At the PBEsol+DMFT level, the (010) surface plane of ZrWMoN$_2$ in Cc, no. 9 (10.4 Å thick film) shows a highest long-lived on-site d-electron moment in the paramagnetic (PM) phase of 0.120 Bohr magnetons, a maximum equal-time d-shell moment of 1.758 Bohr magnetons and a QP mass enhancement of 1.056.